Simulation summary

orthorhombic In2Cu3Ag (Amm2), +2.4% biaxial strain parallel to (001), zero out-of-plane strain | DFT-PBEsol (remark: doubtful) | E(ε) − E(0): 11.30 meV per atom
tetragonal TaAs (I41md), -0.5% (001) biaxial strain | MACE-MPA-0 (machine-learned potential) | E(ε) − E(0): 1.170 meV per atom | mean in-plane stress (negative in compression): -2.144 GPa
2H-WSe2, +2% (0001) biaxial strain | GFN1-xTB (tight binding) | E(ε) − E(0): 9.195 meV per atom | mean in-plane stress (negative in compression): 3.765 GPa
gamma-AlH3, +2% [100] uniaxial strain, lateral dimensions fixed | RPBE | E(ε) − E(0): 0.338 meV per atom | stress along the uniaxial loading direction (positive for tension): 1.755 GPa
tetragonal ordered Mg0.5Zn0.5O (P4mm), [001] axis strained uniaxially by +1.5% | rigid-ion Morse (force field) | E(ε) − E(0): 1.492 meV per atom | stress along the uniaxial loading direction (positive for tension): 3.324 GPa
VGe3 (Pm-3n), +2.4% uniaxial strain along [111] | MACE-MPA-0 (machine-learned potential) | E(ε) − E(0): 2.588 meV per atom | stress along the uniaxial loading direction (positive for tension): 2.392 GPa
MgScGaSnN4 (Pm), +3.6% biaxial strain in the (100) plane | PET-OMAD-S (machine-learned potential) | E(ε) − E(0): 22.53 meV per atom | mean in-plane stress (negative in compression): 7.053 GPa
Ta2NbN3 (R32), -1.6% biaxial strain in the (10-10) plane | DFT-PBEsol | E(ε) − E(0): 14.19 meV per atom | mean in-plane stress (negative in compression): -13.37 GPa
R-phase FeBiO3, +1.5% (0001) biaxial strain | CHGNet 0.3.0 (machine-learned potential) | E(ε) − E(0): 3.067 meV per atom | mean in-plane stress (negative in compression): 2.604 GPa
monoclinic TlNaSb2Se4 (C2/m), [001] axis strained uniaxially by +1% | DFT-PBEsol | E(ε) − E(0): 0.366 meV per atom | stress along the uniaxial loading direction (positive for tension): 0.470 GPa
orthorhombic GeSc2SeTe3 (Imm2), [010] axis strained uniaxially by +1.6% | DFT-PBEsol | E(ε) − E(0): 2.508 meV per atom | stress along the uniaxial loading direction (positive for tension): 2.000 GPa
tetragonal TiBaO3, -1% (001) biaxial strain | CHGNet 0.3.0+D3(BJ) (machine-learned potential) | E(ε) − E(0): 2.244 meV per atom | mean in-plane stress (negative in compression): -2.751 GPa
rhombohedral TiFe2PbO6 (R3), +0.5% (0001) biaxial strain | SevenNet-l3i5 (machine-learned potential) | E(ε) − E(0): 0.534 meV per atom | mean in-plane stress (negative in compression): 1.427 GPa
GeSi5C6 (P3m1), -4.5% biaxial strain in the (0001) plane | DFT-PBE | E(ε) − E(0): 84.03 meV per atom | mean in-plane stress (negative in compression): -30.21 GPa
monoclinic SnGe6Pb (Pm), +1% (100) biaxial strain | MACE-MPA-0 (machine-learned potential) | E(ε) − E(0): 1.672 meV per atom | mean in-plane stress (negative in compression): 0.977 GPa
TiNbGa2 (Pmmm), -0.75% biaxial strain in the (001) plane | SevenNet-l3i5 (machine-learned potential) | E(ε) − E(0): 0.845 meV per atom | mean in-plane stress (negative in compression): -1.120 GPa
monoclinic ordered Ta0.25Nb0.75P (C2), [100] axis strained uniaxially by +1.5% | DFT-r2SCAN | E(ε) − E(0): 4.123 meV per atom | stress along the uniaxial loading direction (positive for tension): 5.635 GPa
tetragonal Nb3Sr2BaO9 (P4/mmm), +2.4% (110) biaxial strain | PET-OMat-S (machine-learned potential) | E(ε) − E(0): 12.64 meV per atom | mean in-plane stress (negative in compression): 5.970 GPa
LuSc3Ga2Al2O12 (R3), +1.2% uniaxial strain along [0001] | DFT-PBEsol (remark: doubtful: it includes the strain energy of another functional's geometry) | E(ε) − E(0): 3.428 meV per atom
tetragonal NiCoSi4 (P4/mmm), +1.5% (001) biaxial strain | DFT-PBEsol (remark: doubtful) | E(ε) − E(0): 3.745 meV per atom
orthorhombic Al2GaB2As5 (Imm2), [100] axis strained uniaxially by -1% | DFT-PBEsol | E(ε) − E(0): 0.895 meV per atom | stress along the uniaxial loading direction (positive for tension): -1.537 GPa
monoclinic B4AlSbAs4 (Cm), strained +4.5% in shear between [010] and [001] | CHGNet 0.3.0 (machine-learned potential) | E(ε) − E(0): 3.920 meV per atom | shear stress component: 1.585 GPa
HfZrS2TeSe (Pm), -3.6% biaxial strain in the (001) plane | CHGNet 0.3.0+D3(BJ) (machine-learned potential) | E(ε) − E(0): 8.974 meV per atom | mean in-plane stress (negative in compression): -1.772 GPa
monoclinic Sb2AsPO10 (C2), [001] axis strained uniaxially by +0.75% | DFT-PBE | E(ε) − E(0): 0.398 meV per atom | stress along the uniaxial loading direction (positive for tension): 1.624 GPa